Simulation summary

amorphous indium gallium zinc oxide with an atomic ratio of In:Ga:Zn = 1:3:6, O atom (bonded to 1 Ga and 2 Zn; to 2 Ga and 2 Zn without the defect; 3.97 Å from the defect) at an O vacancy (charge +2; the missing O was bonded to 1 Ga and 3 Zn; nearest metals Zn at 2.1 Å, Zn at 2.4 Å, Ga at 2.5 Å, Ga at 2.9 Å and Zn at 3.2 Å); LAK on r2SCAN geometries (remark: such values missed their lab check; a learned potential made the glass; the structure isn't a minimum in HSE06; includes a lasting rearrangement of the glass); oxygen-17 quadrupolar coupling C_Q 3.89 MHz
amorphous form of InGaZnO4, O atom (bonded to 3 In and 1 Ga; 3.72 Å from the defect) at interstitial H (charge -1; as a hydroxyl; nearest metals In at 2.4 Å, Zn at 2.5 Å, Ga at 2.6 Å, Zn at 2.9 Å and In at 3.0 Å); DFT (r2SCAN) (remark: such values missed their lab check; a learned potential made the glass; the structure isn't a minimum in HSE06; it may ionize in a larger cell; metals trap two of the electrons, and in HSE06 such forms are almost never as stable as charge +1); oxygen-17 quadrupolar coupling C_Q -4.15 MHz; EFG asymmetry parameter η 0.40